Computed values

DFT (PBEsol) run on TaSi2 [P6222], C40 structure, in tension along [10-10], other stresses relaxed (remark: not checked against measurements) finished: engineering tensile strain at peak stress = 16.3 %
RPBE run on CoSi [P213], B20 structure, in tension along [100], other stresses relaxed (remark: not checked against measurements) finished: engineering tensile strain at peak stress = 25 %
RPBE run on AlP [F-43m], in tension along [111], other stresses relaxed (remark: not checked against measurements) finished: engineering tensile strain at peak stress = 16.4 %
DFT (r2SCAN) run on cubic nickel disilicide [Fm-3m, No. 225], cubic fluorite phase, [111] tensile loading, zero lateral and shear stresses (remark: not checked against measurements; in r2SCAN an instability sets in before the peak) finished: engineering tensile strain at peak stress = 30 %